According to transition-state theory on optB88-vdW//r²SCAN+rVV10, the reaction Ru(tmm)(CO)3 → Ru(tmm)(CO)2* + CO (Ru(tmm)(CO)3 = tricarbonyl(trimethylenemethane)ruthenium) at a full inhibitor layer of butanoic acid (bound by nPrCOOH + NH2* → C4H7O2* + NH3; 4.3 per nm²), less one molecule per cell, on amorphous Si3N4 with 4.3×10¹⁴ cm⁻² NH2 and 4.3×10¹⁴ cm⁻² NH (1.16 nm² cell, gas at 10 Pa) (remark: not checked against measurements; its edge-sharing tetrahedra may be unusually reactive; one patch of a glass that a learned potential made; the slab has a lower form; with estimated vibrations) has a log k (base 10, k in s⁻¹) for the surface reaction from the adsorbed state at 250 °C of -6.7.